First-principles data

GeBr5Cl in C2, no. 5 | rev-vdW-DF2 | cell volume per atom: 35 Å3/atom
SrCu4Se4 in P-3m1, no. 164 | r2SCAN | magnetic moment per atom: 0.0 μB/atom
LiBaIrH6 in F-43m | HSE06 | computed bandgap energy: 3.9 eV
Ba5TlGe2 in I4/mcm, no. 140 | r2SCAN | cell volume per atom: 41 Å3/atom
Li2PdH2 in I4/mmm, no. 139 | r2SCAN | room-temperature resistivity: 11 μΩ-cm
Ba2PtZnGe2 in P-6m2, no. 187 | r2SCAN | cell volume per atom: 27 Å3/atom
BiSbO4 in P2/c | r2SCAN | computed bandgap energy: 2.0 eV
KInZrBr6 in R3, no. 146 | r²SCAN+rVV10 | magnetic moment per atom: 0.0 μB/atom